DFT results

LDA predicts that monoclinic ZrSn2S5Se [Cm] (remark: doubtful) has a reciprocal of the direction-averaged inverse hole effective mass of 0.360 mₑ.